Simulation summary

| Crystal | Symmetry | System | Functional | Remark | Result |
|---|---|---|---|---|---|
| oxygen-deficient Al-doped rutile TiO₂ (2 Ti-site Al and 1 O vacancy in 16 f.u.) | - | lowest-energy configuration found, (101) film coherently strained to SnO₂, space group P1 | r2SCAN+rVV10 | not checked against measurements; the rutile cell can't hold a distortion that may lower it; for one orientation of the dopants | calculated band gap 2.51 eV |
| AlRu | Pm3̄m, #221 | Cl randomly substituted for Ru, c = 2.8/100 per lattice site, or 6% relative to Ru sites only | r2SCAN on PBEsol geometries | - | density of states at the Fermi level 0.68 states/(eV atom) |
| M-phase (P21/c) ZrO₂ (111) film with 3 layers of metal ions and vacuum on both sides | - | in-plane lattice constants optimized, areas taken before relaxation, unpassivated | PBEsol on r2SCAN+rVV10 geometries | not checked against measurements | surface energy (mean of both faces) 1.16 J/m²; energy relative to the bulk monoclinic (P21/c) phase 597.4 meV per cation; magnitude of the difference between its faces' vacuum levels 0.00 eV |
| gaseous CrH2 | - | name: chromium dihydride | ωB97M-V//ωB97X-D3(BJ) | - | Cr 3d share of the extra electron's orbital in the relaxed anion 60 %; Cr 4s share of the extra electron's orbital in the relaxed anion 39 %; root-mean-square radius of the extra electron's orbital in the relaxed anion 1.6 Å |
| Ta | Im-3m | in tension along [110], other stresses relaxed | DFT (r2SCAN) | - | volume change (at 1% tensile strain) 0.3 %; volume change (at 2.5% tensile strain) 0.8 %; volume change (at 5% tensile strain) 1.6 %; volume change (at 7.5% tensile strain) 2.4 % |
| Al(C₂H₅)₃/θ-CuAl₂(001) (Al termination, Cl precoverage 8.2 nm⁻²) | - | 1.46 nm² surface supercell | rev-vdW-DF2 | a rough estimate, and no saddle | energy to press the molecule through the layer, relative to the gas 0.15 eV |
| isolated Ni adatom on graphene | - | - | rev-vdW-DF2 | the same calculation in r2SCAN+rVV10 missed its lab check on metal adatoms; the program warned about an electronic state | adsorption energy from the free atom (negative if bound) -1.551 eV |
| Cu₅Ca | P6/mmm, #191 | J ⟂ [1̄21̄0] within the (101̄1) surface plane, single crystal, Fuchs-Sondheimer-type diffuse surfaces with p = 0 | r2SCAN + a Boltzmann size-effect model | not checked against measurements; its bulk resistivity comes from a calculation that missed its lab check | thin-film resistivity at 295 K (5 nm thick) 20.2 μΩ cm; thin-film resistivity at 295 K (10 nm thick) 13.0 μΩ cm; thin-film resistivity at 295 K (20 nm thick) 9.21 μΩ cm |
| single gas-phase pair of neutral Ca and Hg atoms | - | spin-polarized (unrestricted), lowest state found | scalar-relativistic MP2 | unlike r2SCAN's | net number of unpaired spins (2.2 Å apart) 0.00; net number of unpaired spins (2.4 Å apart) 0.00 |
| fluorine-passivated β-Ga₂O₃(010) with 11.6 fluorine atoms per nm² | - | ligand transfer F* + AlCl2(CH3) → Cl* + AlFCl(CH3), which hands Cl to a top Ga atom (originally bonded to 3 F and 2 O), surface unit cell of 1.37 nm² | r2SCAN+rVV10 | the surface is metastable, as it has a lower form | Cl-Ga distance at the transition state (a bond that the reaction forms) 2.22 Å; Al-F distance at the transition state (a bond that the reaction forms) 2.30 Å; Al-Cl distance at the transition state (a bond that the reaction breaks) 2.48 Å; F-Ga distance at the transition state (a bond that the reaction breaks, shorter of two) 2.02 Å; F-Ga distance at the transition state (a bond that the reaction breaks, longer of two) 2.13 Å; lower bound on the transition state's imaginary frequency 98 cm-1 |
| polar orthorhombic (Pca21) ZrO₂ with In on 6.25% of the cation sites and Nb on 6.25% of the cation sites | - | zero stress, single Zr₂₈In₂Nb₂O₆₄ SQS cell, homogeneous polarization switching with polar and spacer layers interchanged | HSE06 on r2SCAN+rVV10 geometries | another path to the same state is lower | calculated band gap (at the transition state) 5.15 eV |
| CuHfSi₂ | P4/nmm, #129 | r2SCAN lattice parameters and atomic positions | PBEsol + Boltzmann transport with a constant mean free path | the same calculation in r2SCAN missed its lab check | ordinary weak-field Hall coefficient at 295 K (negative if electron-like) (field along a) 6.12 ×10⁻¹⁰ m³/C; ordinary weak-field Hall coefficient at 295 K (negative if electron-like) (field along c) 1.37 ×10⁻¹⁰ m³/C; ordinary weak-field Hall coefficient at 295 K (negative if electron-like) (averaged over directions) 4.54 ×10⁻¹⁰ m³/C |
| amorphous HfO₂ bearing 6.7 OH groups per square nanometer | - | surface Hf atom (bonded to 6 O, and to O of the adsorbate; 3.1 Å below the adsorbate-free surface's top heavy atom; one of 2 alike) beside adsorbed atomic O, adsorbed at an areal density of 0.84/nm² | r2SCAN on r2SCAN+rVV10 geometries | one small patch, and a learned potential made the glass; a bond of the surface opens | Bader charge of Hf (ground state) 2.64 e; Bader charge of Hf (with the core hole, counting its charge) 2.78 e; range of the initial-state Hf 4f7/2 shifts over the like atoms (highest less lowest) 0.12 eV |
| low-density a-InGaZnO₄ model with ρ = 5.53 g·cm⁻³ | - | O atom (bonded to 1 Ga and 2 Zn; 3.41 Å from the defect) at an O vacancy (charge +2; the missing O was bonded to 2 Ga and 2 Zn; nearest metals Zn at 2.1 Å, Ga at 2.3 Å, Ga at 2.4 Å, Zn at 2.4 Å and Ga at 2.9 Å) | DFT (r2SCAN) | such values missed their lab check; a learned potential made the glass | quadrupole coupling C_Q of ¹⁷O 3.48 MHz; field-gradient asymmetry η 0.76 |
| SnO2 (P42/mnm) with Sb on 3.12% of the Sn sites (8.6×10²⁰ cm⁻³) | - | periodic array of neutral dopants, at the undoped r2SCAN lattice, no spin-orbit coupling | TASK on r2SCAN geometries | not checked against measurements | band velocity relative to the undoped band's (corrected for the array's band folding, at the Fermi surface) 0.99; spectral weight kept by the unfolded band (at the Fermi surface) 91 %; share of the band on Sb (at the Fermi surface) 8.1 %; share of the band on the replaced atom before doping (at the Fermi surface) 1.7 % |
| a-In–Ga–Zn–O with cation ratio In:Ga:Zn = 1:3:2 | - | O vacancy (charge +1; the missing O was bonded to 1 Ga and 3 Zn; nearest metals Zn at 1.4 Å, Ga at 1.6 Å, Ga at 3.2 Å, Zn at 3.2 Å and Ga at 3.6 Å) | HSE06 on r2SCAN geometries | not checked against measurements; a learned potential made the glass; this form is never the stable one in HSE06 | standard deviation of the whole ESR pattern from In, Ga and H hyperfine splittings 40.7 mT; standard deviation of the whole ESR pattern from In, Ga and H hyperfine splittings (without the nucleus that adds most) 2.1 mT; participation ratio of the spin (as a share of a cell of about 170 atoms) 0.039 |